{"compound": "atomic Br adsorbed on bare cubic TaN(100), distorted", "system": "coverage 0.65 per nm²", "method": "vdW-DF2", "remark": "the thin slab distorts; the surface is metastable, as it has a lower form", "minimum Br-Ta distance between adsorbate Br and surface Ta [Å]": 2.62}